According to transition-state theory on HSE06-D3(BJ)//r2SCAN+rVV10, the reaction O-H* + Ru(EtCp)(dmpd) → O-Ru(dmpd)* + EtCpH (Ru(EtCp)(dmpd) = (2,4-dimethylpentadienyl)(ethylcyclopentadienyl)ruthenium) on amorphous HfO2 with 6.7 OH per nm² (1.19 nm² cell, gas at 10 Pa) (remark: r2SCAN+rVV10 missed its lab check on sticking probabilities; crowded by its periodic images; one patch of a glass that a learned potential made; with estimated vibrations) has a lg(k/s⁻¹) for the reaction starting from the adsorbed state, 250 °C of -10.3.
According to r2SCAN+rVV10, the reaction Y-O + HF → Y-F + H-O of one molecule with one Y-O bond in a-Y$_2$O$_3$ (3 typical bonds, averaged) (remark: this method missed its lab check on reaction energies; a learned potential made the glass; the search is unsure in glasses with a metal; at some sites the attacked bond doesn't fully break) has an overall reaction energy from the free gas molecule and guest-free glass to the product (negative if downhill) of -1.13 eV.
According to rev-vdW-DF2, the CH$_2$C(C)CC(CH)CH* fragmentation step giving CH$_2$C(C)CCCH* + CH* on an Ru(10$\bar{1}$5) slab (remark: this method missed its lab check) has a barrier height from the adsorbed reactant to the transition state of 0.62 eV.
At the ωB97M-V//ωB97X-D3(BJ) level, gaseous AlCl3(py) (name: trichloro(pyridine)aluminium) (remark: not checked against measurements) shows an ionisation energy (vertical) of 10.56 eV, an adiabatic ionization potential of 9.78 eV, an electron affinity at the fixed neutral geometry of 0.87 eV, an EA (adiabatic) of 1.38 eV and a vertical detachment energy of the anion of 1.69 eV.